compound; case; method; remark; result
dissociation of adsorbed MoOI4 into MoI4* and O* on Si-terminated Mo3Si(110); -; r2SCAN+rVV10//rev-vdW-DF2; the same calculation in rev-vdW-DF2 missed its lab check; "activation energy from the adsorbed reactant 0.56 eV; ETS relative to the gas-phase reactant -4.06 eV"
the reaction CHNH2* → CNH2* + H* on Mo(110); -; rev-vdW-DF2; this method missed its lab check; activation energy from the adsorbed reactant 0.34 eV
breakdown of CHNH2 already adsorbed on ruthenium (10-11) into NH2* and CH*; -; RPBE//rev-vdW-DF2; -; activation energy from the adsorbed reactant 0.96 eV
reaction Ti(CH3)2Cp2* → Ti(CH3)Cp2* + CH3* on Si-terminated C54-TiSi2(111) precovered with 8.8 Si per nm²; in-plane cell area 1.82 nm²; r2SCAN+rVV10//rev-vdW-DF2; "the same calculation in rev-vdW-DF2 missed its lab check on clean surfaces' barriers; a pose with a barely broken bond is lower; an adsorbed state may be short-lived; the search may have missed a lower arrangement of the layer; the top lies below the separated reactants or products"; activation energy from the adsorbed reactant -0.03 eV
reaction Si(CH3)(N(C(CH3)(NCH(CH3)2))(CH(CH3)2))* → iPr-amd* + SiCH3* on Co(0001); iPr-amd: N,N'-diisopropylacetamidinate; r2SCAN+rVV10//rev-vdW-DF2; "the same calculation in rev-vdW-DF2 missed its lab check; its magnetic state may differ from rev-vdW-DF2's"; activation energy from the adsorbed reactant 0.28 eV
the reaction AlBrCl2* → AlCl2* + Br* on Al/Sc-terminated Al3Sc(111); -; r2SCAN+rVV10//rev-vdW-DF2; the same calculation in rev-vdW-DF2 missed its lab check; "activation energy from the adsorbed reactant 0.12 eV; ETS relative to the gas-phase reactant -1.89 eV"
reaction Rh(acac)(CO)2* → Rh(CO)2* + acac* on Si-terminated MnP-type RhSi(011) (axes b < a < c); acac: acetylacetonate; rev-vdW-DF2; this method missed its lab check; "activation energy from the adsorbed reactant 0.10 eV; ETS relative to the gas-phase reactant -2.81 eV"
the reaction SiHI2* → SiI2* + H* on Ru/Si-terminated CsCl-type RuSi(110); -; RPBE//rev-vdW-DF2; the top lies below the separated reactants or products; activation energy from the adsorbed reactant 0.56 eV